DFT results

amorphous multicomponent oxide with In, Ga and Zn cations in a mole ratio of 2:1:2, O vacancy (charge +1; the missing O was bonded to 3 In; nearest metals In at 2.1 Å, In at 2.2 Å, In at 2.6 Å, In at 3.3 Å and Zn at 3.5 Å)
functional: r²SCAN
remark: not checked against measurements; a learned potential made the glass; this form is never the stable one in HSE06
square root of the second central moment of the full EPR spectrum due to In, Ga and H hyperfine interactions: 314.0 mT
standard deviation of the full EPR spectrum due to In, Ga and H hyperfine splittings excluding the largest-contributing nucleus: 46.8 mT
fractional spin participation ratio in a supercell of approximately 160 atoms: 0.050

Ru in place of one N atom 0.8 Å below the N-terminated ε-TaN(10-11) surface, Ru moves off-site on relaxation
functional: RPBE on rescaled rev-vdW-DF2 geometries
remark: the same calculation in rev-vdW-DF2 missed its lab check on pure metals
substitution energy (Ru taken from solid Ru, N returned to gaseous NH3 minus 3/2 H2): 1.32 eV
segregation energy E_seg with respect to the same type of site at a depth of 4.8 Å (negative if this site is favoured): -4.75 eV